First-principles data

When the reaction Mo(PhEt)2* → Mo(PhEt)* + PhEt* on Mo(110) (PhEt: ethylbenzene) is calculated with harmonic transition-state theory on RPBE//rev-vdW-DF2 (remark: the path may rise further; only an estimate, as no saddle converged), the log10 of the backward rate constant in s⁻¹ (300 °C, per site at unit coverages) is -20.1 and the log10 of the reaction probability per collision from the gas (300 °C) is -16.8.